First-principles data

| Formula | Space group | Case | Theory | Remark | Result |
|---|---|---|---|---|---|
| tetragonal Al5Cu2Ta | I4/mmm | - | SCAN+rVV10 | - | average DOS within approximately ±0.2 eV of the Fermi level 0.359 states/eV per atom |
| cubic Al7Ti | Fm-3m | - | HSEsol | - | average DOS within approximately ±0.2 eV of the Fermi level 0.534 states/eV per atom; C11 142.2 GPa; C12 80.64 GPa |
| PtFeP2 | P21/m | on the lattice of RuFeP2 | DFT-r2SCAN | - | average DOS within approximately ±0.2 eV of the Fermi level 0.500 states/eV per atom |
| orthorhombic Al6NiCo3 | Amm2 | - | DFT-PBEsol | - | average DOS within approximately ±0.2 eV of the Fermi level 0.483 states/eV per atom; spin polarization near the Fermi level -3.35 %; maximum atom-resolved spin moment 0.553 μB |
| tetragonal Ag8Ge | I4/mmm | - | mBEEF | - | average DOS within approximately ±0.2 eV of the Fermi level 0.228 states/eV per atom |
| orthorhombic MoTi4GeSi2 | Imm2 | -2.4% biaxial strain in the (001) plane | DFT-HSE06 | - | average DOS within approximately ±0.2 eV of the Fermi level 0.415 states/eV per atom; E_strain 10.23 meV per atom; avg. in-plane stress (+ = tension) -4.753 GPa |
| L12 Co3Nb | Pm-3m | -0.8% uniaxial strain along [001] | LDA+SOC | - | average DOS within approximately ±0.2 eV of the Fermi level 1.062 states/eV per atom; mean Fermi velocity ⟨vF⟩ 2.528 10⁵ m/s |
| cubic Ir3Co | Pm-3m | +2.4% biaxial strain in the (001) plane | r²SCAN+rVV10 | - | average DOS within approximately ±0.2 eV of the Fermi level 1.445 states/eV per atom; mean Fermi velocity ⟨vF⟩ 3.923 10⁵ m/s; E_strain 26.81 meV per atom; avg. in-plane stress (+ = tension) 12.96 GPa |
| monoclinic Ag3Nb5 | C2/m | - | LAK | - | average DOS within approximately ±0.2 eV of the Fermi level 0.775 states/eV per atom |
| MoCuAl2 | P4/mmm | - | WC | - | average DOS within approximately ±0.2 eV of the Fermi level 0.674 states/eV per atom; mean Fermi velocity ⟨vF⟩ 3.132 10⁵ m/s |
| FeCoNi2B4 | Pm | +1.5% uniaxial strain along [100] | DFT (LDA) | - | average DOS within approximately ±0.2 eV of the Fermi level 0.449 states/eV per atom |
| tetragonal HfCsSb | P4/nmm | - | DFT (LDA) | - | average DOS within approximately ±0.2 eV of the Fermi level 1.081 states/eV per atom |
| Ge4SSeTe2 | P-4m2 | - | DFT-PBEsol | - | average DOS within approximately ±0.2 eV of the Fermi level 0.319 states/eV per atom |
| tetragonal SnGa3Co4 | P4/mmm | +1.5% uniaxial strain along [100] | DFT-r2SCAN | - | average DOS within approximately ±0.2 eV of the Fermi level 0.614 states/eV per atom; E_strain 1.641 meV per atom; uniaxial stress σ (positive in tension) 2.659 GPa |
| cubic AlSc3 | Pm-3m | on the lattice of Sc3Sn | DFT (LDA) | - | average DOS within approximately ±0.2 eV of the Fermi level 1.395 states/eV per atom; mean Fermi velocity ⟨vF⟩ 2.306 10⁵ m/s; isotropic shear modulus μ (Hill approximation) 41.24 GPa; VRH Young's modulus 100.4 GPa; C11 101.8 GPa; C12 37.63 GPa |
| hexagonal PtYbAs | P-62m | at 6 GPa | DFT-r2SCAN | doubtful: two programs disagree under PBEsol | average DOS within approximately ±0.2 eV of the Fermi level 0.319 states/eV per atom |
| rhombohedral Sn6AuNi | R-3 | - | DFT-HSE06 | - | average DOS within approximately ±0.2 eV of the Fermi level 0.295 states/eV per atom |
| tetragonal VTiGe | I4/mmm | +2.25% shear strain between [100] and [001] | DFT-PBEsol | - | average DOS within approximately ±0.2 eV of the Fermi level 0.580 states/eV per atom; E_strain 1.928 meV per atom; tangential stress 1.878 GPa |
| CuInOTe | P4/nmm | - | BEEF-vdW | - | average DOS within approximately ±0.2 eV of the Fermi level 0.433 states/eV per atom |
| rhombohedral silver oxide | R-3m | +3.6% biaxial strain in the (0001) plane | r²SCAN+rVV10 | - | average DOS within approximately ±0.2 eV of the Fermi level 0.599 states/eV per atom |
| tetragonal SnNi2La2SiAs2 | P4mm | +1% biaxial strain in the (001) plane, other dimensions held | DFT-HSE06 | - | average DOS within approximately ±0.2 eV of the Fermi level 0.457 states/eV per atom; E_strain 2.474 meV per atom; avg. in-plane stress (+ = tension) 1.900 GPa |
| tetragonal Ir4WMoSi2 | P4/mmm | - | DFT-PBEsol | - | average DOS within approximately ±0.2 eV of the Fermi level 0.451 states/eV per atom |
| hexagonal SnIrZr | P-62m | - | DFT-HSE06 | - | average DOS within approximately ±0.2 eV of the Fermi level 0.125 states/eV per atom |
| orthorhombic Bi2SnBa | Cmcm | +3% biaxial strain in the (100) plane | DFT-r2SCAN | - | average DOS within approximately ±0.2 eV of the Fermi level 0.475 states/eV per atom; E_strain 5.930 meV per atom; avg. in-plane stress (+ = tension) 0.827 GPa |
| tetragonal InBa5 | P4/mmm | +2% uniaxial strain along [100] | DFT-HSE06 | - | average DOS within approximately ±0.2 eV of the Fermi level 1.005 states/eV per atom |
| orthorhombic Ni2OCl2 | Fddd | on the lattice of Cu2OCl2 | DFT-PBEsol | - | average DOS within approximately ±0.2 eV of the Fermi level 0.788 states/eV per atom |
| tetragonal Al3Cu4Ti | P4/mmm | - | mBEEF | - | average DOS within approximately ±0.2 eV of the Fermi level 0.486 states/eV per atom |
| tetragonal yttrium disilicide | - | - | PBEsol+SOC | - | average DOS within approximately ±0.2 eV of the Fermi level 0.435 states/eV per atom |
| rhombohedral SnMo3Nb3Ge | R3 | - | HISS | - | average DOS within approximately ±0.2 eV of the Fermi level 0.277 states/eV per atom |
| Y3As2 | R-3m | - | DFT-r2SCAN | - | average DOS within approximately ±0.2 eV of the Fermi level 0.767 states/eV per atom; isotropic shear modulus μ (Hill approximation) 24.41 GPa; VRH Young's modulus 64.48 GPa; C11 114.2 GPa; C12 31.66 GPa; C13 33.33 GPa |
| tetragonal CoV4Ta5 | P4/mmm | - | DFT-PBEsol | - | average DOS within approximately ±0.2 eV of the Fermi level 1.298 states/eV per atom |
| BaSrLiRuO6 | F-43m | - | DFT-HSE06 | - | average DOS within approximately ±0.2 eV of the Fermi level 0.462 states/eV per atom; isotropic shear modulus μ (Hill approximation) 42.15 GPa; VRH Young's modulus 110.6 GPa; C11 128.6 GPa; C12 82.81 GPa; C44 63.40 GPa |